Simulation summary

methylated amorphous SiO2 (a model of SiOCH), with 2.8 Si-CH3 and 1.4 OH per nm², reaction O-H* + Si2Cl6 → O-Si(SiCl3)Cl2* + HCl at a full inhibitor layer of (dimethylamino)trimethylsilane (bound by SiMe3(NMe2) + H* → SiC3H9* + C2H7N; 0.7 per nm²), 1.45 nm² cell, gas at 10 Pa by transition-state theory on ωB97M-V//r2SCAN+rVV10 (remark: not checked against measurements; one patch of a glass that a learned potential made; the slab may have a lower form; with estimated vibrations) -> log10 of the net rate per site in s⁻¹ at 250 °C, for this reaction in the absence of competing ones -9.8, log10 of the net rate per site in s⁻¹ at 400 °C, for this reaction in the absence of competing ones -7.9, log10 of the net rate per site in s⁻¹ at 550 °C, for this reaction in the absence of competing ones -6.7
gaseous Se(vinyl)⁺, singlet, rearranged, cation of: vinylselenium by r2SCAN-D4//ωB97X-D3(BJ) (remark: a ground state's spin is unsure) -> Eel(S = 1) − Eel(S = 0) 0.10 eV
ilmenite modification of KTaO₃, at zero stress by LDA (remark: not checked against measurements; the ilmenite-type cell's phonons weren't tested) -> ΔE vs. perovskite 383.5 meV per formula unit
dissociation of adsorbed CH₄ into adsorbed CH₃ and H on CHC-precovered Rh(111) (4.0 CHC per nm²), slab area 1.01 × 10⁻¹⁴ cm² per cell by RPBE//rev-vdW-DF2 (remark: the surface itself rearranges; the layer rearranges into a lower form than its reference) -> intrinsic activation energy of the surface step, from the adsorbed reactant 1.18 eV, reverse activation barrier from the separately adsorbed products 0.60 eV, Ea,app (from the gas-phase reactant) 1.25 eV, transition-state destabilization relative to the clean surface, both energies referenced to the gas (positive = less stable) 0.22 eV
gas-phase reaction Zr(MeCp)(NEt2)3 → Zr(MeCp)(NEt2)2 + NEt2 by ωB97M(2)//PBE0-D3(BJ) (remark: not checked against measurements) -> enthalpy of bond dissociation at 298 K 349.2 kJ/mol
pre-reaction complex in the gas-phase reaction of MoOF₄ with cyclo[OSiH₂OSiH₂OSiH₂OSiH₂] to give MoO(OSiH₂OSiH₂OSiH₂OSiH₂F)F₃, singlet; second reactant: a molecular model of a siloxane ring of four Si; surface modeled: silica by ωB97X-D3(BJ) -> Mo-F internuclear distance for the bond broken in going from reactants to products 1.86 Å, MBO(Mo–F) for the bond broken during the reaction 0.86, Si-O internuclear distance for the bond broken in going from reactants to products 1.68 Å, MBO(Si–O) for the bond broken during the reaction 0.92, separation of the molybdenum and oxygen atoms between which the reaction forms a bond 2.43 Å, MBO(Mo–O) for the bond formed during the reaction 0.21
dissociation of adsorbed HCO into adsorbed CO and H on the Al/Sc-terminated Al₃Sc(111) surface by RPBE//rev-vdW-DF2 (remark: not checked against measurements) -> reaction energy with each species adsorbed separately -0.08 eV
an adlayer of CN on Co(0001), 0.85 nm² cell by rev-vdW-DF2 -> eΦ at an adsorbate coverage of 4.7 per nm² 5.75 eV, q_Bader per adsorbate (average, 4.7 nm⁻²) -0.90 e, eΦ at an adsorbate coverage of 8.2 per nm² 6.95 eV, q_Bader per adsorbate (average, 8.2 nm⁻²) -0.64 e, eΦ at an adsorbate coverage of 9.4 per nm² 7.48 eV, q_Bader per adsorbate (average, 9.4 nm⁻²) -0.58 e
a shorted capacitor of tetragonal (P4mm) PbTiO3 (001) between Pt(001) electrodes, 17 cation planes thick, ending in PbO, fcc Pt strained to fit the film, single domain, with Ba in place of all the outermost cations at its top interface, polarized away from the top interface, at the interface that the polarization points toward by r2SCAN+rVV10 (remark: not checked against measurements; an interface reacted) -> interplanar distance from the film's interfacial cation layer to the nearest electrode plane 2.68 Å, vertical buckling in the electrode's terminating layer at the interface 0.04 Å, net Bader charge on the half of the electrode adjacent to the interface -2.04 e/nm², average net Bader charge of the outermost O in the film -1.16 e, maximum vertical offset Δz of the film's O from its outermost cations (positive toward the electrode) -0.44 Å
the reaction COH* → CO* + H* on Mo(110) by RPBE//rev-vdW-DF2 (remark: not checked against measurements) -> reaction energy with each species adsorbed separately -0.78 eV
amorphous InGaZnO4 of low density (5.53 g/cm³), O atom (bonded to 1 In, 1 Ga and 1 Zn; to 1 In, 1 Ga and 2 Zn without the defect; 2.74 Å from the defect) at an O vacancy holding one H (charge +1; as H on metal; the missing O was bonded to 2 In and 1 Ga; nearest metals In at 2.0 Å, In at 2.2 Å, Ga at 2.9 Å, Ga at 3.1 Å and Zn at 3.2 Å) by r2SCAN (remark: not checked against measurements; a learned potential made the glass; without the cell's charged background, about 0.2 eV higher per unit of positive charge; with the core hole its sign may differ) -> O 1s binding energy shift without final-state effects, relative to the O average in the defect-free film -0.20 eV, initial-state chemical shift of the O 1s XPS binding energy from the same atom's defect-free value -0.14 eV
O₂ on unpassivated, bare Pt(111), associative (non-dissociative) adsorption at 0.94 nm⁻² by r2SCAN+rVV10 (remark: the program warned about an electronic state) -> energy cost of deforming the surface to its adsorbed geometry 0.34 eV, ΔE_def of the adsorbate 0.88 eV, adsorbate-slab interaction energy, excluding deformation energies -1.99 eV, ΔEc,nl on adsorption (nonlocal dispersion term) -0.21 eV, zero-point vibrational energy difference upon adsorption 0.05 eV, harmonic wavenumber of the highest-frequency adsorbate mode 797 cm^-1